DFT (r2SCAN) gives Ge23Se (P1) (middle pair) a shortest Se···Se pair distance d_min of 3.616 Å.
hybrid DFT (HSE06) predicts that Zn6Hg2SeS7 (Pm) (distant pair) has a shortest Se···Se pair distance d_min of 6.471 Å.
hybrid DFT (HSE06) predicts that Cs8SeCl5Br2 (Imma) (middle dopant pair) has a shortest Se···Se pair distance d_min of 7.169 Å.
DFT (r2SCAN) gives Ir6Te15Se (R-3) (close dopant pair) a shortest Se···Se pair distance d_min of 3.303 Å.
DFT (r2SCAN) predicts that In2Cs4SeCl9 (Cm) (close dopant pair) has a shortest Se···Se pair distance d_min of 2.409 Å.